DFT results

Mg diffusion along the Σ9 (114)[1$\bar{1}$0] STGB in bcc Mo / RPBE (remark: the same calculation in r2SCAN missed its lab check; may depend on the cell's width) / migration barrier of the Mg interstitial or interstitialcy (along [1-10]) 1.57 eV
monoclinic HfO$_2$ in P2$_1$/c, monoclinic, $\mathrm{Si_{Hf}}$–$\mathrm{Si_{Hf}}$ pair, M$_{tot}$ = 0 μ_B at q = -2, M$_{tot}$ = 1 μ_B at q = -3, metastable state at q = -2 / DD-r2SCAN (remark: a lower electronic state was found; one charge is never the lowest (negative U); the pair isn't bound at some charges; from an extrapolated curve; such values missed their lab check) / relaxation energy (charge -3, from the geometry of charge -2) 3.06 eV
amorphous In-Ga-Zn oxide (In:Ga:Zn = 1:3:2), O atom (bonded to 1 In, 1 Ga and 1 Zn; 3.08 Å from the defect) at interstitial H (charge -1; as a hydroxyl; nearest metals Zn at 2.4 Å, Zn at 2.4 Å, Zn at 2.4 Å, Ga at 2.6 Å and In at 2.7 Å) / LAK on r2SCAN geometries (remark: such values missed their lab check; a learned potential made the glass; metals trap two of the electrons, and in HSE06 such forms are almost never as stable as charge +1; includes a lasting rearrangement of the glass) / quadrupole coupling C_Q of ¹⁷O 4.11 MHz
single zinc adatom at an A-type step, with its square microfacet, on Pd(111) / DFT-PBEsol (remark: the same calculation in r2SCAN+rVV10 missed its lab check on metal adatoms) / adsorption energy at the step's foot, from the free atom (negative if bound) -2.980 eV
distorted form of the adsorbate-free c-TaN(100) surface, C atom (bonded to 2 H, C and Zn, and to Ta of the surface; one of 2 alike) of intact adsorbed ZnEt2, coverage = 0.65/nm2 / PBEsol ΔSCF on r2SCAN+rVV10 geometries (remark: not checked against measurements; the thin slab distorts; the surface is metastable, as it has a lower form; the slab is probably too thin, so it may be 0.4 eV off) / core-level C 1s binding-energy shift (relative to C bonded to 2 H, C and Zn in gaseous ZnEt2, after adding the adsorbate-free surface's work function) -1.38 eV
a-InGaZnO (In:Ga:Zn = 4:1:1), O atom (bonded to 1 In and 2 Ga; to 2 In and 2 Ga without the defect; 3.42 Å from the defect) at interstitial H (charge -1; as a hydroxyl; nearest metals Zn at 2.4 Å, In at 2.6 Å, In at 2.7 Å, In at 3.0 Å and In at 3.3 Å) / LAK on r2SCAN geometries (remark: such values missed their lab check; a learned potential made the glass; metals trap two of the electrons, and in HSE06 such forms are almost never as stable as charge +1; includes a lasting rearrangement of the glass) / quadrupole coupling C_Q of ¹⁷O 3.35 MHz
Si–O bond cleavage in Si(OH)$_3$-OSi(OH)$_2$F (a cluster model of SiO$_2$) by HF$_2$⁻ in aqueous solution, microsolvated by 3 extra waters, 1 mol/L etchant, associative route / ωB97M-V/SMD//B3LYP-D4 (remark: this method missed its lab check; the change with temperature is unreliable) / Gibbs energy barrier at 80 °C (largest rise from the reactants or any minimum reached first) 57.2 kJ/mol / log10 of the Eyring rate per bond in s⁻¹ (80 °C, 1 mol/L of etchant) 4.4
TiC in Fm-3m, Bi migration by the vacancy mechanism, on C's site, paired with a vacancy of C / DFT-r2SCAN (remark: not checked against measurements) / solute-vacancy binding energy (positive if they attract) 0.16 eV
a-InGaZnO (In:Ga:Zn = 2:1:2), Zn atom (bonded to 4 O at 1.91 to 2.09 Å), quenched sample no. 7, free of defects / DFT-r2SCAN (remark: such values missed their lab check; a learned potential made the glass; the sign means little, as η is near 1) / quadrupole coupling C_Q of ⁶⁷Zn -26.3 MHz / field-gradient asymmetry η 0.94
reaction 3 WO2Cl2(g) + 2 CH3CH2I(g) → W(s) + 2 WOCl3(g) + 4 CO(g) + 4 H2(g) + 2 HI(g) / RPBE//rev-vdW-DF2 (remark: this method missed its lab check, putting depositions too far uphill) / electronic reaction energy 10.09 eV / reaction free energy with each gas at 1 bar (200 °C) 4.24 eV / reaction free energy with each gas at 1 bar (300 °C) 3.26 eV / reaction free energy with each gas at 1 bar (400 °C) 2.27 eV
Ge_Ru substitutional defect in amorphous Ru$_{50}$Zr$_{50}$, averaged over sites / PBEsol on r2SCAN geometries (remark: not checked against measurements; a learned potential made the glass; sites were chosen for an easy hop of the host's atom) / binding energy to a neighbouring Ru vacancy (positive if they attract) 0.07 eV / barrier to hop into a neighbouring Ru vacancy 1.17 eV
4H-SiC, defect pair of sulfur at the carbon position and vanadium at the silicon position, 4H polytype, charge +2, spin 1/2, on the quasi-cubic site of C and the quasi-cubic site of Si, about Cs symmetry, nucleus: Si with 4 C at 1.86 to 1.93 Å, 2.67 Å from the atom with the most spin, mean of 2 alike / PBEsol on HSE06 geometries / net spin on the atom (in its Voronoi cell) 0.019 electrons
wurtzite AlN in P63mc, Mo on Al's site, charge -1, spin 2, about C1 symmetry, nucleus: Mo with 4 N at 2.11 to 2.18 Å, part of the defect and with the most spin / DFT-HSE06 (remark: transition-metal guests' couplings missed their lab check; the orbital term is left out, and may be large) / principal ⁹⁵Mo hyperfine value (smallest in size) 40.3 MHz / principal ⁹⁵Mo hyperfine value (middle in size) 45.1 MHz / principal ⁹⁵Mo hyperfine value (largest in size) 69.1 MHz / core-polarization part of the isotropic ⁹⁵Mo hyperfine coupling 12.9 MHz
short-circuited W(110)/Hf$_{0.5}$Zr$_{0.5}$O$_2$(001)/W(110) capacitor with a polar Pca2_1 film, 8 cation planes thick, ordered alloy, bcc W strained to fit the film, single domain, polarization counted from cubic fluorite, with Ge in place of all the outermost cations at its top interface, polarized toward the top interface, at the interface that the polarization points away from / r2SCAN+rVV10 (remark: not checked against measurements; an interface reacted) / areal density of contacts from the film's Hf to the electrode's W 15.1 per nm² / shortest length of contacts from the film's Hf to the electrode's W 2.94 Å / mean length of contacts from the film's Hf to the electrode's W 3.51 Å
Ni at the Σ9 (221)[1-10] symmetric tilt grain boundary in fcc Rh, substituting for Rh, 1.15 solute atoms per nm² / PBEsol + Landauer transport (remark: the same calculation in r2SCAN missed its lab check on pure metals' clean boundaries; what a magnetic solute adds depends strongly on the functional; the functionals differ on the solute's moment; may not be converged; its magnetic state is unsure) / specific resistance added to the clean boundary's 0.020 fΩ m² / specific resistance 0.428 fΩ m² / mean electron reflection probability 49.0 % / Landauer conductance per area 1.145 ×10¹⁵ S/m²
metathesis reaction AlH$_2$F + BH$_3$ → AlH$_3$ + BH$_2$F in the gas phase / ωB97X-D3(BJ) / Al-F distance (reacting bond in the first reactant) 1.66 Å / Al-F Mayer bond order (reacting bond in the first reactant) 1.08 / Hirshfeld charge on the Al in the first reactant 0.61 e / B-H distance (reacting bond in the second reactant) 1.20 Å / B-H Mayer bond order (reacting bond in the second reactant) 0.98 / Hirshfeld charge on the B in the second reactant 0.18 e
aqueous reaction Si(NH$_2$)(OH)$_2$-N(SiH$_3$)$_2$ + H$_3$PO$_4$ + H$_3$O⁺ (Si–N cleavage, silicon nitride cluster model), extra explicit H2O: 3, etchant: 1 mol/L, preassociated, mechanism: associative / LC-ωPBE-D3(BJ)/SMD//B3LYP-D4 (remark: this method missed its lab check; probably overstates the barrier, as another protonated group would leave first; ωB97M-V's Si-N barriers are far below those from measured etch rates) / Gibbs energy barrier at 25 °C (largest rise from the reactants or any minimum reached first) 42.6 kJ/mol / log10 of the Eyring rate per bond in s⁻¹ (25 °C, 1 mol/L of preassociated etchant) 5.3
amorphous Si3N4 with 4.3 NH2 and 4.3 NH per nm², etch step (*N)2(*NH)Si(NH2) + HF(g) → (*N)2(*NH)SiF + NH3(g) (HF replacing NH2), at the Si that starts bonded to N at 1.71, N at 1.71, N at 1.81 and N at 1.85 Å, whose 1.71 Å bond breaks, 1.16 nm² cell / r2SCAN+rVV10 (remark: this method missed its lab check on barriers; a proton is already shared or passed in the adsorbed state; its edge-sharing tetrahedra may be unusually reactive; one patch of a glass that a learned potential made; one site of one small amorphous model; other bonds change too; the surface is metastable, as it has a lower form) / activation barrier (from the adsorbed state) 1.05 eV
zinc-blende GaAs, $\mathrm{Sn_{Ga}}$–$\mathrm{V_{As}}$ pair, charge +1, spin 1/2, about Cs symmetry, nucleus: Ga with 3 As at 2.48 to 2.50 Å, with the most spin / DFT-HSE06 (remark: this charge is never the stable one) / net spin on the atom (in its Voronoi cell) 0.380 electrons / net s spin on the atom (in its PAW sphere) 0.128 electrons / net p spin on the atom (in its PAW sphere) 0.164 electrons / net d spin on the atom (in its PAW sphere) -0.001 electrons
1L-WS$_2$, one impact of a neutral 35 eV Ar atom, normal incidence (polar angle 0°), impact parameter 0.1 Å to the highest atom (S), 0.10 Å to top S and 1.73 Å to W 1.6 Å below the top, slab temperature 0 K, at the force maximum on the projectile / PBEsol on r2SCAN geometries (remark: not checked against measurements; one trajectory, not a mean) / potential energy (relative to the slab at rest and the projectile far away) 16.31 eV
hydrogen interstitial (H_i) in amorphous In-Si oxide with In:Si = 14:1, model 6 (152 atoms/cell) / DFT-HSE06 (remark: a learned potential made the glass; not checked against measurements; the RPA puts such levels lower in energy; the trap may ionise in a larger cell) / transition level below conduction band (+1/-1, between each charge's most stable site) -1.06 eV
Si$_2$N$_2$O, recoiling Si atom, sinoite-type, a > b > c, 3 N + 1 O coordinated site, 200 atoms, T = 0 K, recoil ~3° off a bond line and tilted toward that bonded atom, 3° off the closest bond, 97° to the c axis, passing 0.1 Å from the O atom 1.6 Å ahead, one run with a 32.6 eV recoil / r2SCAN molecular dynamics / distance of the struck atom from its site (at 3.76 fs) 0.53 Å / distance of the struck atom from its site (at 5.34 fs) 0.67 Å / distance of the struck atom from its site (at 7.78 fs) 0.78 Å / distance of the struck atom from its site (at 10.8 fs) 0.83 Å / distance of the struck atom from its site (at 16.1 fs) 0.85 Å / distance of the struck atom from its site (at 24.28 fs) 0.76 Å
amorphous In-Ga oxide (In:Ga = 1:1), O atom (neighbours Ga at 1.83 Å (which has 4 O), Ga at 1.86 Å (5 O), Ga at 2.05 Å (5 O); H at 2.28 Å; 2.28 Å from the defect) at interstitial H (charge -1; as H on metal; nearest metals Ga at 1.5 Å, Ga at 1.7 Å, Ga at 2.9 Å, In at 3.0 Å and In at 3.3 Å) / LAK on r2SCAN geometries (remark: such values missed their lab check; a learned potential made the glass; usually not the lowest form at this charge) / quadrupole coupling C_Q of ¹⁷O 5.54 MHz / field-gradient asymmetry η 0.51
amorphous Ga-Zn oxide (Ga:Zn = 1:1), O atom (bonded to 2 Ga and 2 Zn; 3.46 Å from the defect) at an O vacancy holding one H (charge -1; as H on metal; the missing O was bonded to 2 Ga and 2 Zn; nearest metals Ga at 1.7 Å, Zn at 2.1 Å, Ga at 2.3 Å, Zn at 2.4 Å and Zn at 2.8 Å) / DFT-r2SCAN (remark: such values missed their lab check; a learned potential made the glass; it may ionize in a larger cell; metals trap two of the electrons) / quadrupole coupling C_Q of ¹⁷O -3.10 MHz / field-gradient asymmetry η 0.35